Relaxed structures from a DFT study of Si2H6 adsorbed on Rh(211) precovered with 1.7 acac per nm²

They can include metastable forms and reference structures, such as a clean host or a free molecule. Learned potentials proposed many of the starting structures, and made any amorphous part.

A slab (C15H27O6Rh120Si2), relaxed in rev-vdW-DF2 with the first 60 atoms held:
170
Lattice="13.4753 0 0 -2.6951 13.2031 0 0 0 27.5" pbc="T T F"
Rh 6.738 0 6
Rh -0.27 1.32 6
Rh 6.199 2.641 6
Rh -0.808 3.961 6
Rh 5.66 5.281 6
Rh -1.347 6.601 6
Rh 5.121 7.922 6
Rh -1.887 9.242 6
Rh 4.582 10.562 6
Rh -2.426 11.883 6
Rh 2.156 0.44 6.778
Rh 8.624 1.76 6.778
Rh 1.617 3.081 6.778
Rh 8.085 4.401 6.778
Rh 1.078 5.721 6.778
Rh 7.546 7.042 6.778
Rh 0.539 8.362 6.778
Rh 7.007 9.682 6.778
Rh 0 11.002 6.778
Rh 6.468 12.323 6.778
Rh 11.05 0.88 7.556
Rh 4.043 2.2 7.556
Rh 10.511 3.521 7.556
Rh 3.504 4.841 7.556
Rh 9.972 6.161 7.556
Rh 2.965 7.482 7.556
Rh 9.433 8.802 7.556
Rh 2.426 10.122 7.556
Rh 8.894 11.443 7.556
Rh 1.887 12.763 7.556
Rh 0 0 8.334
Rh 6.468 1.32 8.334
Rh -0.539 2.641 8.334
Rh 5.929 3.961 8.334
Rh -1.078 5.281 8.334
Rh 5.39 6.601 8.334
Rh -1.617 7.922 8.334
Rh 4.851 9.242 8.334
Rh -2.156 10.562 8.334
Rh 4.312 11.883 8.334
Rh 8.894 0.44 9.112
Rh 1.887 1.76 9.112
Rh 8.355 3.081 9.112
Rh 1.347 4.401 9.112
Rh 7.816 5.721 9.112
Rh 0.808 7.042 9.112
Rh 7.277 8.362 9.112
Rh 0.27 9.682 9.112
Rh 6.738 11.002 9.112
Rh -0.269 12.323 9.112
Rh 4.312 0.88 9.89
Rh 10.78 2.2 9.89
Rh 3.773 3.521 9.89
Rh 10.241 4.841 9.89
Rh 3.234 6.161 9.89
Rh 9.702 7.482 9.89
Rh 2.695 8.802 9.89
Rh 9.163 10.122 9.89
Rh 2.156 11.443 9.89
Rh 8.624 12.763 9.89
Rh 6.183 2.637 10.645
Rh 12.113 6.597 10.645
Rh 5.098 7.916 10.649
Rh 11.568 9.239 10.647
Rh 4.031 13.197 10.647
Rh 13.185 1.315 10.654
Rh 12.638 3.957 10.656
Rh 5.635 5.28 10.655
Rh 4.56 10.557 10.656
Rh 11.024 11.882 10.655
Rh 2.134 0.439 11.393
Rh 8.614 1.749 11.414
Rh 1.581 3.074 11.401
Rh 8.068 4.393 11.394
Rh 1.048 5.71 11.405
Rh 7.521 7.038 11.391
Rh 0.525 8.364 11.393
Rh 6.979 9.68 11.395
Rh -0.03 11 11.396
Rh 6.441 12.324 11.43
Rh 11.048 0.872 12.199
Rh 4.037 2.205 12.199
Rh 10.515 3.532 12.24
Rh 3.507 4.807 12.224
Rh 9.976 6.168 12.182
Rh 2.964 7.478 12.185
Rh 9.429 8.805 12.207
Rh 2.427 10.156 12.215
Rh 8.899 11.431 12.235
Rh 1.889 12.771 12.176
Rh 0.019 0.006 13.033
Rh 6.487 1.332 12.988
Rh 12.932 2.645 13.026
Rh 5.94 3.957 13.01
Rh 12.384 5.29 13.035
Rh 5.394 6.599 13.043
Rh -1.582 7.935 12.994
Rh 4.842 9.233 13.035
Rh -2.151 10.565 13.012
Rh 4.305 11.882 13.024
Rh 1.86 1.762 13.69
Rh 8.353 3.096 13.685
Rh 1.326 4.405 13.701
Rh 7.787 5.722 13.67
Rh 0.795 7.043 13.696
Rh 7.241 8.354 13.684
Rh 0.284 9.694 13.697
Rh 6.712 10.958 13.685
Rh -0.291 12.316 13.684
Rh 8.871 0.45 13.764
Rh 4.308 0.871 14.421
Rh 3.168 6.169 14.416
Rh 9.722 7.478 14.44
Rh 2.651 8.77 14.42
Rh 10.78 2.194 14.459
Rh 3.761 3.498 14.49
Rh 10.181 4.859 14.5
Rh 9.138 10.085 14.477
Rh 2.12 11.448 14.519
Rh 8.561 12.736 14.483
O 8.371 0.228 15.826
H 6.859 3.367 16.189
H -1.742 10.761 16.227
H 6.209 1.036 16.297
C 5.137 1.268 16.335
H -0.864 9.204 16.336
O 10.981 1.764 16.405
O 9.728 5.383 16.41
C 10.494 7.624 16.43
O 2.105 12.112 16.434
C 4.257 0.131 16.508
C 11.415 0.517 16.487
H 0.034 0.964 16.463
C 4.814 2.69 16.471
O 3.602 3.158 16.549
H 7.273 6.416 16.546
C 9.403 6.671 16.493
H 11.496 7.185 16.46
C 10.446 9.063 16.517
C 7.822 12.57 16.499
C 6.369 12.661 16.548
H 5.675 4.655 16.605
O 9.358 9.77 16.551
C -1.72 9.78 16.72
H -0.463 12.674 16.723
C 5.964 3.612 16.784
H 8.234 11.693 17.006
C 12.803 0.358 17.05
H 2.482 1.213 17.103
C 8.054 6.973 17.085
H 7.831 8.046 17.056
H 10.428 12.512 17.051
C 2.912 0.207 17.174
H 5.886 10.718 17.256
H 4.56 11.913 17.434
C 5.644 11.766 17.51
H 8.853 2.957 17.559
H 6.234 3.494 17.849
H -1.574 9.935 17.804
H 12.811 0.738 18.088
H 8.051 6.628 18.134
H 0.342 13.146 18.24
H 11.01 3.827 18.413
H 5.994 11.933 18.54
Si 9.654 3.32 18.756
H 10.61 0.342 19.495
H 8.919 4.378 19.524
Si 9.83 1.44 20.15
H 8.477 0.881 20.465
H 10.507 1.759 21.444

A slab (C15H27O6Rh120Si2), relaxed in rev-vdW-DF2 with the first 60 atoms held:
170
Lattice="13.4753 0 0 -2.6951 13.2031 0 0 0 27.5" pbc="T T F"
Rh 6.738 0 6
Rh -0.27 1.32 6
Rh 6.199 2.641 6
Rh -0.808 3.961 6
Rh 5.66 5.281 6
Rh -1.347 6.601 6
Rh 5.121 7.922 6
Rh -1.887 9.242 6
Rh 4.582 10.562 6
Rh -2.426 11.883 6
Rh 2.156 0.44 6.778
Rh 8.624 1.76 6.778
Rh 1.617 3.081 6.778
Rh 8.085 4.401 6.778
Rh 1.078 5.721 6.778
Rh 7.546 7.042 6.778
Rh 0.539 8.362 6.778
Rh 7.007 9.682 6.778
Rh 0 11.002 6.778
Rh 6.468 12.323 6.778
Rh 11.05 0.88 7.556
Rh 4.043 2.2 7.556
Rh 10.511 3.521 7.556
Rh 3.504 4.841 7.556
Rh 9.972 6.161 7.556
Rh 2.965 7.482 7.556
Rh 9.433 8.802 7.556
Rh 2.426 10.122 7.556
Rh 8.894 11.443 7.556
Rh 1.887 12.763 7.556
Rh 0 0 8.334
Rh 6.468 1.32 8.334
Rh -0.539 2.641 8.334
Rh 5.929 3.961 8.334
Rh -1.078 5.281 8.334
Rh 5.39 6.601 8.334
Rh -1.617 7.922 8.334
Rh 4.851 9.242 8.334
Rh -2.156 10.562 8.334
Rh 4.312 11.883 8.334
Rh 8.894 0.44 9.112
Rh 1.887 1.76 9.112
Rh 8.355 3.081 9.112
Rh 1.347 4.401 9.112
Rh 7.816 5.721 9.112
Rh 0.808 7.042 9.112
Rh 7.277 8.362 9.112
Rh 0.27 9.682 9.112
Rh 6.738 11.002 9.112
Rh -0.269 12.323 9.112
Rh 4.312 0.88 9.89
Rh 10.78 2.2 9.89
Rh 3.773 3.521 9.89
Rh 10.241 4.841 9.89
Rh 3.234 6.161 9.89
Rh 9.702 7.482 9.89
Rh 2.695 8.802 9.89
Rh 9.163 10.122 9.89
Rh 2.156 11.443 9.89
Rh 8.624 12.763 9.89
Rh 6.183 2.637 10.645
Rh 12.113 6.597 10.645
Rh 5.098 7.916 10.649
Rh 11.568 9.239 10.647
Rh 4.031 13.198 10.647
Rh 13.185 1.315 10.654
Rh 12.638 3.957 10.656
Rh 5.635 5.28 10.655
Rh 4.56 10.557 10.656
Rh 11.024 11.882 10.655
Rh 2.134 0.439 11.393
Rh 8.614 1.749 11.414
Rh 1.581 3.074 11.401
Rh 8.068 4.393 11.394
Rh 1.048 5.71 11.405
Rh 7.521 7.038 11.391
Rh 0.525 8.365 11.393
Rh 6.979 9.68 11.395
Rh -0.03 11 11.396
Rh 6.441 12.324 11.43
Rh 11.048 0.872 12.199
Rh 4.037 2.205 12.199
Rh 10.514 3.532 12.24
Rh 3.507 4.807 12.224
Rh 9.976 6.168 12.182
Rh 2.964 7.478 12.185
Rh 9.429 8.805 12.207
Rh 2.427 10.156 12.215
Rh 8.899 11.431 12.235
Rh 1.889 12.771 12.176
Rh 0.018 0.006 13.033
Rh 6.487 1.332 12.988
Rh 12.932 2.645 13.026
Rh 5.94 3.957 13.011
Rh 12.383 5.29 13.035
Rh 5.394 6.599 13.043
Rh -1.582 7.935 12.994
Rh 4.842 9.233 13.035
Rh -2.151 10.565 13.012
Rh 4.305 11.882 13.024
Rh 1.859 1.762 13.689
Rh 8.353 3.096 13.686
Rh 1.326 4.405 13.701
Rh 7.787 5.722 13.671
Rh 0.795 7.043 13.696
Rh 7.241 8.354 13.684
Rh 0.284 9.694 13.698
Rh 6.713 10.958 13.685
Rh -0.292 12.316 13.684
Rh 8.871 0.451 13.764
Rh 4.307 0.872 14.421
Rh 3.168 6.17 14.416
Rh 9.722 7.478 14.44
Rh 2.651 8.77 14.42
Rh 10.78 2.194 14.46
Rh 3.76 3.498 14.489
Rh 10.182 4.86 14.5
Rh 9.139 10.084 14.477
Rh 2.12 11.448 14.52
Rh 8.561 12.735 14.483
O 8.369 0.227 15.825
H 6.842 3.388 16.196
H -1.747 10.766 16.23
H 6.205 1.049 16.298
C 5.132 1.276 16.335
H -0.865 9.211 16.334
O 10.977 1.762 16.406
O 9.733 5.384 16.411
C 10.495 7.626 16.429
O 2.109 12.118 16.433
C 4.257 0.135 16.508
C 11.41 0.515 16.489
H 0.029 0.965 16.476
C 4.801 2.697 16.472
O 3.586 3.158 16.547
H 7.277 6.411 16.548
C 9.406 6.672 16.493
H 11.498 7.188 16.459
C 10.445 9.065 16.516
C 7.819 12.567 16.498
C 6.366 12.651 16.54
H 5.649 4.667 16.617
O 9.356 9.769 16.551
C -1.722 9.783 16.72
H -0.461 12.67 16.722
C 5.945 3.624 16.791
H 8.232 11.689 17.004
C 12.797 0.357 17.059
H 2.477 1.21 17.102
C 8.056 6.972 17.085
H 7.831 8.045 17.053
H 10.423 12.511 17.059
C 2.911 0.206 17.173
H 5.852 10.693 17.173
H 4.556 11.904 17.425
H 8.836 2.954 17.513
C 5.639 11.733 17.478
H -1.575 9.936 17.804
H 6.214 3.503 17.856
H 12.799 0.735 18.097
H 8.055 6.63 18.135
H 0.341 13.145 18.239
H 10.968 3.815 18.438
H 6.009 11.847 18.508
Si 9.602 3.305 18.736
H 10.557 0.329 19.487
H 8.845 4.356 19.492
Si 9.736 1.412 20.117
H 8.376 0.837 20.366
H 10.35 1.725 21.443

A slab (C15H27O6Rh120Si2), relaxed in rev-vdW-DF2 with the first 60 atoms held:
170
Lattice="13.4753 0 0 -2.6951 13.2031 0 0 0 27.5" pbc="T T F"
Rh 6.738 0 6
Rh -0.27 1.32 6
Rh 6.199 2.641 6
Rh -0.808 3.961 6
Rh 5.66 5.281 6
Rh -1.347 6.601 6
Rh 5.121 7.922 6
Rh -1.887 9.242 6
Rh 4.582 10.562 6
Rh -2.426 11.883 6
Rh 2.156 0.44 6.778
Rh 8.624 1.76 6.778
Rh 1.617 3.081 6.778
Rh 8.085 4.401 6.778
Rh 1.078 5.721 6.778
Rh 7.546 7.042 6.778
Rh 0.539 8.362 6.778
Rh 7.007 9.682 6.778
Rh 0 11.002 6.778
Rh 6.468 12.323 6.778
Rh 11.05 0.88 7.556
Rh 4.043 2.2 7.556
Rh 10.511 3.521 7.556
Rh 3.504 4.841 7.556
Rh 9.972 6.161 7.556
Rh 2.965 7.482 7.556
Rh 9.433 8.802 7.556
Rh 2.426 10.122 7.556
Rh 8.894 11.443 7.556
Rh 1.887 12.763 7.556
Rh 0 0 8.334
Rh 6.468 1.32 8.334
Rh -0.539 2.641 8.334
Rh 5.929 3.961 8.334
Rh -1.078 5.281 8.334
Rh 5.39 6.601 8.334
Rh -1.617 7.922 8.334
Rh 4.851 9.242 8.334
Rh -2.156 10.562 8.334
Rh 4.312 11.883 8.334
Rh 8.894 0.44 9.112
Rh 1.887 1.76 9.112
Rh 8.355 3.081 9.112
Rh 1.347 4.401 9.112
Rh 7.816 5.721 9.112
Rh 0.808 7.042 9.112
Rh 7.277 8.362 9.112
Rh 0.27 9.682 9.112
Rh 6.738 11.002 9.112
Rh -0.269 12.323 9.112
Rh 4.312 0.88 9.89
Rh 10.78 2.2 9.89
Rh 3.773 3.521 9.89
Rh 10.241 4.841 9.89
Rh 3.234 6.161 9.89
Rh 9.702 7.482 9.89
Rh 2.695 8.802 9.89
Rh 9.163 10.122 9.89
Rh 2.156 11.443 9.89
Rh 8.624 12.763 9.89
Rh 6.182 2.637 10.644
Rh 12.112 6.596 10.645
Rh 5.098 7.917 10.649
Rh 11.568 9.239 10.647
Rh 4.032 13.198 10.646
Rh 13.184 1.314 10.655
Rh 12.639 3.957 10.655
Rh 5.634 5.281 10.652
Rh 4.56 10.557 10.656
Rh 11.023 11.882 10.657
Rh 2.133 0.438 11.394
Rh 8.615 1.75 11.413
Rh 1.583 3.073 11.401
Rh 8.065 4.394 11.394
Rh 1.048 5.71 11.405
Rh 7.522 7.04 11.391
Rh 0.524 8.363 11.393
Rh 6.979 9.682 11.396
Rh -0.029 11 11.396
Rh 6.442 12.324 11.429
Rh 11.048 0.873 12.203
Rh 4.037 2.2 12.203
Rh 10.515 3.533 12.238
Rh 3.507 4.808 12.221
Rh 9.977 6.168 12.181
Rh 2.964 7.478 12.185
Rh 9.428 8.809 12.208
Rh 2.426 10.155 12.213
Rh 8.897 11.433 12.243
Rh 1.889 12.772 12.177
Rh 0.019 0.007 13.039
Rh 6.489 1.333 12.985
Rh 12.933 2.644 13.026
Rh 5.936 3.96 13.008
Rh 12.388 5.287 13.035
Rh 5.395 6.6 13.042
Rh -1.584 7.933 12.994
Rh 4.842 9.235 13.036
Rh -2.15 10.564 13.01
Rh 4.301 11.883 13.023
Rh 1.862 1.764 13.692
Rh 8.349 3.102 13.682
Rh 1.332 4.402 13.702
Rh 7.787 5.722 13.671
Rh 0.797 7.041 13.696
Rh 7.241 8.355 13.686
Rh 0.279 9.688 13.695
Rh 6.712 10.961 13.686
Rh -0.29 12.319 13.681
Rh 8.869 0.451 13.76
Rh 4.321 0.868 14.431
Rh 3.171 6.167 14.417
Rh 9.714 7.474 14.433
Rh 2.65 8.77 14.419
Rh 10.778 2.2 14.453
Rh 3.766 3.502 14.489
Rh 10.184 4.861 14.502
Rh 9.149 10.088 14.484
Rh 2.115 11.44 14.512
Rh 8.562 12.742 14.489
O 8.346 0.206 15.815
H 7.04 3.077 16.162
H -0.944 9.383 16.19
H 6.214 0.854 16.329
H -1.904 10.893 16.3
C 5.162 1.161 16.363
O 10.818 1.833 16.422
O 9.838 5.385 16.426
H 11.53 7.271 16.409
C 10.507 7.661 16.4
O 1.983 12.037 16.443
C 4.207 0.083 16.51
C 11.327 0.621 16.52
H -0.079 1.188 16.513
C 4.942 2.595 16.485
H 5.968 4.485 16.488
C 9.464 6.66 16.503
C 10.393 9.101 16.487
C 6.359 12.631 16.517
C 7.814 12.619 16.51
O 3.776 3.159 16.56
H 7.346 6.324 16.596
O 9.271 9.752 16.569
C 6.168 3.436 16.735
C -1.801 9.87 16.684
H -0.56 12.767 16.67
H 8.264 11.762 17.02
C 12.72 0.544 17.093
H 2.498 1.275 17.095
C 8.114 6.915 17.116
H 7.849 7.979 17.082
H 10.407 12.718 17.099
C 2.857 0.24 17.153
H 6.019 10.646 17.221
H 4.565 11.705 17.256
C 5.649 11.666 17.422
H 6.428 3.366 17.807
H -1.584 9.918 17.768
H 12.697 0.925 18.129
H 8.143 6.578 18.168
H 0.244 13.147 18.214
H 5.884 11.885 18.476
H 10.802 7.797 19.23
H 7.645 9.775 19.203
H 9.572 11.25 19.343
Si 8.812 10.171 20.044
Si 10.187 8.323 20.485
H 9.384 7.231 21.112
H 8.297 10.724 21.333
H 11.281 8.714 21.423

A slab (C15H27O6Rh120Si2), relaxed in rev-vdW-DF2 with the first 60 atoms held:
170
Lattice="13.4753 0 0 -2.6951 13.2031 0 0 0 27.5" pbc="T T F"
Rh 6.738 0 6
Rh -0.27 1.32 6
Rh 6.199 2.641 6
Rh -0.808 3.961 6
Rh 5.66 5.281 6
Rh -1.347 6.601 6
Rh 5.121 7.922 6
Rh -1.887 9.242 6
Rh 4.582 10.562 6
Rh -2.426 11.883 6
Rh 2.156 0.44 6.778
Rh 8.624 1.76 6.778
Rh 1.617 3.081 6.778
Rh 8.085 4.401 6.778
Rh 1.078 5.721 6.778
Rh 7.546 7.042 6.778
Rh 0.539 8.362 6.778
Rh 7.007 9.682 6.778
Rh 0 11.002 6.778
Rh 6.468 12.323 6.778
Rh 11.05 0.88 7.556
Rh 4.043 2.2 7.556
Rh 10.511 3.521 7.556
Rh 3.504 4.841 7.556
Rh 9.972 6.161 7.556
Rh 2.965 7.482 7.556
Rh 9.433 8.802 7.556
Rh 2.426 10.122 7.556
Rh 8.894 11.443 7.556
Rh 1.887 12.763 7.556
Rh 0 0 8.334
Rh 6.468 1.32 8.334
Rh -0.539 2.641 8.334
Rh 5.929 3.961 8.334
Rh -1.078 5.281 8.334
Rh 5.39 6.601 8.334
Rh -1.617 7.922 8.334
Rh 4.851 9.242 8.334
Rh -2.156 10.562 8.334
Rh 4.312 11.883 8.334
Rh 8.894 0.44 9.112
Rh 1.887 1.76 9.112
Rh 8.355 3.081 9.112
Rh 1.347 4.401 9.112
Rh 7.816 5.721 9.112
Rh 0.808 7.042 9.112
Rh 7.277 8.362 9.112
Rh 0.27 9.682 9.112
Rh 6.738 11.002 9.112
Rh -0.269 12.323 9.112
Rh 4.312 0.88 9.89
Rh 10.78 2.2 9.89
Rh 3.773 3.521 9.89
Rh 10.241 4.841 9.89
Rh 3.234 6.161 9.89
Rh 9.702 7.482 9.89
Rh 2.695 8.802 9.89
Rh 9.163 10.122 9.89
Rh 2.156 11.443 9.89
Rh 8.624 12.763 9.89
Rh 6.183 2.637 10.645
Rh 12.113 6.597 10.645
Rh 5.098 7.916 10.649
Rh 11.568 9.239 10.647
Rh 4.031 13.198 10.647
Rh 13.185 1.315 10.654
Rh 12.638 3.957 10.656
Rh 5.635 5.28 10.655
Rh 4.56 10.557 10.656
Rh 11.024 11.882 10.655
Rh 2.134 0.439 11.393
Rh 8.614 1.749 11.414
Rh 1.581 3.074 11.401
Rh 8.068 4.393 11.394
Rh 1.048 5.71 11.405
Rh 7.521 7.038 11.391
Rh 0.525 8.364 11.393
Rh 6.979 9.68 11.395
Rh -0.03 11 11.396
Rh 6.441 12.324 11.43
Rh 11.048 0.872 12.199
Rh 4.037 2.205 12.199
Rh 10.515 3.532 12.24
Rh 3.507 4.807 12.224
Rh 9.976 6.168 12.182
Rh 2.964 7.478 12.185
Rh 9.429 8.805 12.207
Rh 2.427 10.156 12.215
Rh 8.899 11.431 12.235
Rh 1.889 12.771 12.176
Rh 0.019 0.006 13.033
Rh 6.487 1.332 12.988
Rh 12.932 2.645 13.026
Rh 5.94 3.957 13.011
Rh 12.384 5.29 13.035
Rh 5.394 6.599 13.043
Rh -1.582 7.935 12.994
Rh 4.842 9.233 13.035
Rh -2.151 10.565 13.012
Rh 4.305 11.882 13.024
Rh 1.859 1.762 13.689
Rh 8.353 3.096 13.686
Rh 1.326 4.405 13.701
Rh 7.787 5.722 13.671
Rh 0.795 7.043 13.696
Rh 7.241 8.354 13.684
Rh 0.284 9.694 13.698
Rh 6.713 10.958 13.685
Rh -0.291 12.316 13.683
Rh 8.871 0.451 13.764
Rh 4.308 0.871 14.421
Rh 3.168 6.169 14.416
Rh 9.722 7.478 14.44
Rh 2.651 8.77 14.42
Rh 10.78 2.194 14.46
Rh 3.76 3.498 14.49
Rh 10.182 4.86 14.5
Rh 9.138 10.085 14.477
Rh 2.12 11.448 14.52
Rh 8.561 12.736 14.483
O 8.37 0.228 15.826
H 6.851 3.374 16.194
H -1.746 10.768 16.229
H 6.205 1.04 16.299
C 5.133 1.27 16.336
H -0.864 9.212 16.332
O 10.981 1.763 16.405
O 9.733 5.385 16.411
C 10.496 7.628 16.428
O 2.104 12.114 16.434
C 4.255 0.132 16.508
C 11.414 0.516 16.488
H 0.033 0.963 16.469
C 4.807 2.692 16.472
O 3.594 3.157 16.547
H 7.277 6.415 16.548
C 9.406 6.673 16.493
H 11.499 7.19 16.458
C 10.446 9.066 16.516
C 7.821 12.569 16.499
C 6.368 12.658 16.545
H 5.663 4.659 16.61
O 9.357 9.771 16.551
C -1.721 9.785 16.719
H -0.465 12.673 16.72
C 5.955 3.616 16.788
H 8.232 11.691 17.005
C 12.801 0.356 17.054
H 2.477 1.212 17.102
C 8.057 6.974 17.086
H 7.833 8.047 17.055
H 10.426 12.51 17.053
C 2.908 0.206 17.172
H 5.853 10.708 17.199
H 4.56 11.923 17.446
H 8.846 2.954 17.535
C 5.642 11.752 17.495
H -1.573 9.938 17.803
H 6.223 3.497 17.854
H 12.807 0.735 18.091
H 8.056 6.63 18.136
H 0.337 13.144 18.238
H 10.987 3.824 18.429
H 6.018 11.875 18.522
Si 9.627 3.313 18.747
H 10.59 0.339 19.495
H 8.877 4.365 19.507
Si 9.782 1.426 20.134
H 8.426 0.854 20.41
H 10.42 1.744 21.448
